Computed values

| Compound | Space group | Method | Result |
|---|---|---|---|
| Hf3Ti3CoTe2 | P-62m | r2SCAN | mean Bader charge on hafnium atoms 0.97 e; mean Bader charge on titanium atoms 0.90 e; mean Bader charge on cobalt atoms -2.24 e; mean Bader charge on tellurium atoms -1.68 e |
| PaLiRbS3 | Cmcm | r²SCAN+rVV10 shifted to the HSE06 gap | refractive index extrapolated to infinite wavelength 2.10; high-frequency dielectric constant ε∞ 4.40; refractive index at 589 nm 2.19; Δn (long-wavelength limit) 0.170; birefringence Δn at 589 nm 0.207; optical absorption edge at 1 μm⁻¹ (direct transitions only) 2.37 eV |
| Fe2Mn6Ca7SrO24 | Amm2 | HSE06 | calculated bandgap Eg for a single spin orientation 1.94 eV |
| Y3LaSb4 | Cmmm | r²SCAN+rVV10 | EFG Vzz (La) -0.52 ×10²¹ V/m²; ηQ(La) 0.21; absolute value of the nuclear quadrupole coupling constant of lanthanum 2.57 MHz; frequency of the uppermost La NQR line 0.547 MHz |